Formula	Symmetry	System	Theory	Remark	Result
reaction Ru(tmm)(CO)3* + O* → Ru(CO)3* + CH2C(CH2)CH2O* on Ru(10-15) precovered with 8.9 O per nm²	-	1.69 nm² cell, tmm: trimethylenemethane	harmonic transition-state theory on r²SCAN+rVV10//rev-vdW-DF2	the same calculation in rev-vdW-DF2 missed its lab check on clean surfaces' barriers; the layer rearranges into a higher form than its reference, and a lower one may exist; an adsorbed state may be short-lived; the layer rearranges into a lower form than its reference; the layer has a lower arrangement that the search missed; the barrier may be far too high, as the path may not begin at the reactant's lowest pose; the search may have missed a lower arrangement of the layer; the barrier may be too low, as DFT didn't follow the whole path; DFT didn't follow the whole path; may be too fast, as any rise to the separated fragments isn't counted	log₁₀(k1/s⁻¹), forward step, per site with θ = 1 for each adsorbed reactant, T = 200 °C -11.1; log₁₀(k1/s⁻¹), forward step, per site with θ = 1 for each adsorbed reactant, T = 300 °C -6.8; log₁₀(k1/s⁻¹), forward step, per site with θ = 1 for each adsorbed reactant, T = 400 °C -3.7
tetragonal Al₃Zr	I4/mmm	unsupported Ø 0.81 nm nanowire with [100] axial orientation, made, D0₂₃ structure, 12 atoms per repeat unit, composition Al₉Zr₃	PBEsol + non-self-consistent spin-orbit coupling on rescaled r²SCAN geometries	functionals differ widely on its moments; its moments gain little, and may vanish with more k-points	electronic density of states at the Fermi energy, N(EF) 0.820 states/(eV atom)
single Ag adatom at a square-microfacet (A-type) step on the Ti(0001) surface	-	-	transition-state theory on PBEsol	the same calculation in r2SCAN+rVV10 missed its lab check on barriers	k_hop,down per path (T = 25 °C) 18 s⁻¹; k_hop,down per path (T = 100 °C) 2700 s⁻¹; k_hop,down per path (T = 250 °C) 820000 s⁻¹; k_hop,down per path (T = 400 °C) 1.9e+07 s⁻¹
non-crystalline In–Ga–Zn oxide with [In]:[Ga]:[Zn] = 2:1:2	-	O atom (neighbours In at 2.06 Å (which has 4 O), In at 2.10 Å (6 O), In at 2.23 Å (5 O); 2.81 Å from the defect) at interstitial H (charge -1; as H on metal; nearest metals Zn at 1.6 Å, In at 1.9 Å, Ga at 3.4 Å, Zn at 3.5 Å and Zn at 3.5 Å)	HSE06 ΔSCF on r²SCAN geometries	not checked against measurements; a learned potential made the glass; usually not the lowest form at this charge; without the cell's charged background, about 0.2 eV higher per unit of positive charge	O 1s core-level binding energy shift relative to the O average in the defect-free film -0.79 eV
ZnO	P63mc	wurtzite structure, in uniaxial strain normal to (11-20), lateral lattice held	PBEsol	-	true tensile stress σ at ε = 1.2% 2.40 GPa; true tensile stress σ at ε = 3% 5.89 GPa; true tensile stress σ at ε = 6% 11.3 GPa; true tensile stress σ at ε = 9% 16.1 GPa; true tensile stress σ at ε = 12% 20.2 GPa; true tensile stress σ at ε = 15% 23.3 GPa
amorphous ternary oxide containing indium and zinc in a mole ratio of 5 to 1	-	Zn atom (bonded to 4 O; 2.57 Å from the defect) at interstitial H (charge -1; as a hydroxyl; nearest metals Zn at 2.5 Å, Zn at 2.6 Å, In at 2.7 Å, In at 2.7 Å and In at 2.8 Å)	r2SCAN	such values missed their lab check; a learned potential made the glass; it may ionize in a larger cell; metals trap two of the electrons, and in HSE06 such forms are almost never as stable as charge +1	⁶⁷Zn quadrupolar coupling constant C_Q 18.9 MHz; EFG asymmetry parameter η 0.35
fluorinated m-HfO₂(1̄11) with 18.3 F/nm²	-	top Hf atom (originally bonded to 6 F; already out on the surface, 6.3 Å from its lattice site) carrying 4 C2H5 (the surface has 4 F fewer), surface: rebuilt, cell area: 1.31 nm²	r²SCAN+rVV10	includes a rearrangement of the surface; the surface has many rebuilt forms, and lower ones may exist; the surface is metastable, as it has a lower form	Bader partial charge on the hafnium atom 2.28 e; total Bader charge of the ligands -1.92 e; outward displacement of the Hf atom 0.20 Å; shortest bond distance from the Hf atom to the surface 2.09 Å; CN of Hf to the surface (remaining bonds, excluding ligands) 1
solid Cu(C14H20O2)2 (C14H20O2 has SMILES CC(C)(C)C1=CC=C(C(C)(C)C)C(=O)C1=O)	-	molecular solid crystallizing in P21/c, primitive cell containing 2 formula units	r²SCAN+rVV10//rev-vdW-DF2	the same calculation in rev-vdW-DF2 missed its lab check on differences between like compounds	static sublimation energy without vibrational contributions 173.9 kJ/mol; heat of sublimation at 298 K (approximated as static energy − 2RT) 169.0 kJ/mol
non-crystalline In–Ga–Zn oxide with [In]:[Ga]:[Zn] = 1:4:1	-	O atom (bonded to 2 Ga and 2 Zn; to 3 Ga without the defect; 1.74 Å from the defect) at an O vacancy (charge +2; the missing O was bonded to 1 In, 1 Ga and 1 Zn; nearest metals Ga at 2.0 Å, Zn at 2.3 Å, In at 2.8 Å, Ga at 3.1 Å and Zn at 3.1 Å)	LAK on r²SCAN geometries	such values missed their lab check; a learned potential made the glass; includes a lasting rearrangement of the glass; the sign means little, as η is near 1	¹⁷O quadrupole coupling C_Q (eQV_zz/h) 2.76 MHz
reaction of W(NH₂)Cl₄ with NH₃ to form W(NH₂)₂Cl₃ and HCl in the gas phase	-	-	r²SCAN-D4//ωB97X-D3(BJ)	the same calculation in ωB97M-V missed its lab check on transition metals' reaction enthalpies; strong spin-orbit coupling is left out	ΔH of reaction at 298 K 19.2 kJ/mol
wurtzite AlN	P63mc	O on N's site next to Zr on Al's site, charge -1, spin 1/2, about Cs symmetry, nucleus: Al with 4 N at 1.88 to 1.90 Å, 5.32 Å from the atom with the most spin, mean of 2 alike	PBEsol on HSE06 geometries	the isotropic part lacks core polarization	a_iso(²⁷Al) 15.9 MHz; b(²⁷Al) = (A∥ − A_iso)/2 0.88 MHz
clean β-Mo₂N(001)	-	etch step HF(g) → F (on 1 Mo) + H (on 1 N) (HF splitting its H-F bond, starting over Mo and N), surface area of 1.44 nm² per cell	r²SCAN+rVV10	not checked against measurements; its electronic state is in doubt; r2SCAN+rVV10's magnetism here may be an artefact; the surface is metastable, as it has a lower form	intrinsic activation energy (relative to the adsorbed reactant) 0.07 eV; saddle-point energy relative to the separated reactants -0.46 eV; Ea,rev 0.84 eV
4H-SiC	-	complex of oxygen on the carbon site and titanium on the silicon site (O_C–Ti_Si), 4H polytype, charge +2, on the C site with 4 Si at 1.88 to 1.90 Å and the Si site with 4 C at 1.88 to 1.89 Å, atom: C with 3 Si at 1.87 to 1.88 Å and 1 Ti at 1.97 Å, 2.0 Å from the defect	r2SCAN	-	ground-state q_Bader(C) -2.44 e; shift in the QTAIM atomic charge of C from its value in the defect-free crystal 0.29 e
HI on the (321) surface of molybdenum precovered with 6.3 iodine atoms per nm²	-	in-plane cell area 1.11 nm²	r²SCAN+rVV10//rev-vdW-DF2	the same calculation in rev-vdW-DF2 missed its lab check on clean surfaces; an adsorbed state may be short-lived	energy of adsorption (negative = exothermic) -0.60 eV; adsorption energy penalty vs. the clean surface (positive = weaker binding) 0.47 eV
GaAs(110) + 4.4 F/nm² (adsorbed on the bare surface)	-	surface area of 1.35 nm² per cell	r²SCAN+rVV10	a rebuilt layer, which a real surface needn't reach	mean Bader charge before modification of surface Ga bonded to 2 F of the added atoms 0.68 e; ⟨q_Bader⟩ after modification, surface Ga coordinated by 2 added F 1.18 e; mean interatomic distance, prior to modification, along the Ga–As back bonds that stay intact, for surface Ga binding 2 added F 2.415 Å; average backbond length to As after the modification for surface Ga bound to 2 of the added F (intact backbonds only) 2.422 Å
interstitial O near the Si(001)/HfO₂ interface	-	0.5 Å into the amorphous HfO2 from interface 1, the upper (001) face of Si against HfO2, bonded to 1 Hf + 2 Si at charge 0, bonded to 1 Hf + 1 Si at charge -2	TASK	one site in one model; includes a wider rearrangement of the stack; its rebonding leaves an atom further out short of a bond; the defect moves or rebonds away from this site; not converged with the cell's size; the same calculation in HSE06 missed its lab check	effective electron correlation energy, U_eff, of the defect in charge state -1 -4.95 eV
the aqueous cleavage of the Si-O bond of Si(OH)3-OGe(OH)3 (a cluster model of SiGe's oxide) by HF with H3PO4	-	3 further explicit waters, etchant at 1 mol/L, its parts already together, associative path	LC-ωPBE-D3(BJ)/SMD//B3LYP-D4	this method missed its lab check	ΔG(separated reactants → product complex) at 25 °C -3.3 kJ/mol
a-HfO₂ with OH at 6.7 per nm², then bromine-substituted (Br for OH, 6.7 per nm²)	-	recoil ejection of HfBr2 from the surface, HfBr₂ kicked collectively along the outward normal, 2 Hf–O + 1 Hf–Br bonds to the surface, Hf depth 2.07 Å below the top atom, cell area 1.19 nm², 0 K	r²SCAN molecular dynamics	not checked against measurements; it probably comes clear as an ion, and the cost of making it neutral is counted; may be off, as the trajectory didn't conserve energy well; the fragment may still share charge with the slab where its flight was stopped; a learned potential made the glass; the threshold for a recoil of one of its atoms alone could be quite different	ejection threshold energy, Hf leaving as HfBr₃O 11.2 eV
Bi-doped GaN (P63mc, 1.39% of N sites substituted, 6.1×10²⁰ cm⁻³)	-	neutral dopants arranged periodically, fixed undoped r2SCAN cell, without spin-orbit interaction	LAK on r²SCAN geometries	not checked against measurements	calculated ⟨E⟩ − Ev of the impurity band in the bandgap 1.02 eV; calculated lower edge of the impurity band (IB) in the bandgap relative to EV 0.91 eV; calculated upper limit of the impurity-induced band of gap states above the valence band maximum (VBM) 1.12 eV; electron occupancy of the impurity band in the bandgap 100 %; projection of the in-gap impurity band onto the Bi atom 34 %; weight of the in-gap impurity band on the neighbors of Bi 19 %
gas-phase dissociative electron attachment e⁻ + VEt4 → VEt3⁻ (rearranged) + C2H5	-	-	B2GP-PLYP-D3(BJ)//ωB97X-D3(BJ)	not checked against measurements	0 K thermochemical limit for the reaction 1.39 eV
gas-phase ligand exchange PtH2(CH3)Cp + SiH4 → PtH3Cp + SiH3CH3	-	-	PBE0-D3(BJ)//ωB97X-D3(BJ)	not checked against measurements	ΔH of reaction at 298 K -68.3 kJ/mol
reaction SiHCl3* → SiHCl2* + Cl* on Si-terminated IrSi(011) (axes b < a < c) precovered with 2.5 CH2CHCH2 per nm²	-	in-plane cell area 1.57 nm²	RPBE//rev-vdW-DF2	the barrier may be too high, as the path starts above the reactants' lowest state; the layer rearranges into a higher form than its reference, and a lower one may exist; the clean surface's value is doubtful; the saddle is mainly another motion than the bond's breaking; further bonds break past the saddle	ΔEa,app (covered − clean), with gas-phase reference states 1.09 eV
Si(111), with one H on each top Si atom	-	etch step (*Si)3Si• + XeF2(g) → (*Si)3SiF + XeF(g) (the dangling bond taking F from XeF2), 1.15 nm² cell	rev-vdW-DF2//r²SCAN+rVV10	r2SCAN+rVV10 missed its lab check on barriers; no saddle was found; other bonds change too; semilocal DFT tends to lower or remove radicals' barriers	effective activation energy Ea,eff (largest rise from any state to any subsequent state, desorption included) 2.61 eV
amorphous silicon oxycarbide with 9% C and no H (modelled as Si42C10O64)	-	reaction Si-O + H2S → Si-SH + H-O of one molecule with one Si-O bond, at one 1.68 Å bond picked for a low transition state, with the attacked Si bonded to 3 O and 1 C, and the leaving O to 2 Si at an angle of 125° to the bond	r²SCAN on r²SCAN+rVV10 geometries	not checked against measurements; the glass is a bond-switching model	initial-state energy (molecule next to the bond) referenced to the free gas and the bare glass -0.18 eV
adsorbate-free buckled-dimer Ge(100)-p(2×2) surface	-	one impact of a neutral 15 eV Ar atom, 0° incidence, targeted 0.1 Å from the center of the widest gap between the uppermost atoms, passing 1.88 Å from Ge at −1.6 Å and 0.26 Å from Ge at −3.0 Å relative to the top, 0 K slab	r²SCAN molecular dynamics	one trajectory, not a mean	final Ek(remaining atoms) at t = 574 fs 3.20 eV; potential energy change at the end of the simulation (574 fs) 5.56 eV; energy dissipated by the damping representing the surrounding solid by the end of the 574 fs run 3.19 eV
the reaction cyclo[CCH(O)CH2CH2CHCHCH2CH2]* → cyclo[CCH(O)CH2CH2CCHCH2CH2]* + H* on Ir(100)	-	-	optB88-vdW//rev-vdW-DF2	the same calculation in rev-vdW-DF2 missed its lab check	reaction barrier measured from the adsorbed reactant 0.12 eV
normal spinel Al₂MgO₄	-	Bi-for-Al substitution	r2SCAN	-	Q_Bader(Bi), q = +2 2.63 e; Q_Bader(Bi), q = +1 2.17 e; Q_Bader(Bi), q = 0 1.87 e; Q_Bader(Bi), q = -1 1.27 e; Q_Bader(Bi), q = -2 0.60 e; Q_Bader(Bi), q = -3 -0.01 e
transition state 2 in the aqueous-phase scission of the In-O bond of InF₂(H₂O)-OIn(OH)₂(H₂O), a cluster model of In₂O₃, by intact-O-O H₂O₂	-	3 further explicit waters, etchant at 1 mol/L, a path on which the metal first binds the new group; at this point: H transfer	ωB97M-V/SMD//B3LYP-D4	-	Wiberg bond index (WBI) for the In-O bond to the departing group 0.38; IAO atomic charge at the In centre 1.60 e; leaving O atom charge (IAO) -0.90 e
tetragonal ordered In₀.₅Al₀.₅P	P4̄m2	germanium on the aluminum site (Ge_Al)	HSE06	a charge may not be stable; this method missed its lab check on levels	zero-phonon energy for hole capture at a centre of charge 0 1.92 eV; Franck–Condon relaxation energy on hole trapping by the 0 charge state 0.28 eV; average vibrational quantum for hole capture by a center of charge 0 38 meV; lower limit on the Huang–Rhys factor for hole capture by a center of charge 0 7.3; crossing-point barrier for nonradiative multiphonon hole capture by the center in charge state 0 2.44 eV; emission peak energy for radiative hole capture in charge state 0 1.64 eV
rhombohedral ZnInGaO₄	R3m	manganese on the gallium site (Mn_Ga), direction-averaged, ordered cell, neutral charge state, unpaired electrons: 4	PBEsol (partly with r²SCAN force constants) + T-matrix and Boltzmann transport	the same calculation in r2SCAN missed its lab check; leaves out scattering by the defect's spin or reorientation; the real, disordered material conducts heat much less well	defect concentration at which κ_latt(300 K) is 10% below its defect-free value 4.2e+20 cm⁻³
zinc-blende GaSb	F-43m	Si on Sb's site next to Te on Sb's site, charge 0, Cs symmetry, local vibrational mode: the 3rd highest of 3	HSE06 at r²SCAN's lattice	-	harmonic vibrational frequency (64-site supercell, single k-point) 345 cm^-1
amorphous ternary oxide containing indium and gallium in a mole ratio of 1 to 5	-	O atom (bonded to 2 In and 1 Ga; 2.90 Å from the defect) at an O vacancy holding two H (charge +2; as one H on metal and a hydroxyl; the missing O was bonded to 1 In and 2 Ga; nearest metals Ga at 1.8 Å, Ga at 1.9 Å, In at 2.5 Å, Ga at 3.2 Å and Ga at 3.6 Å)	r2SCAN	not checked against measurements; a learned potential made the glass; without the cell's charged background, about 0.2 eV higher per unit of positive charge; with the core hole its sign may differ	initial-state O 1s binding energy relative to the average for oxygen in the defect-free film 0.13 eV; initial-state chemical shift of the O 1s XPS binding energy from the same atom's defect-free value 0.43 eV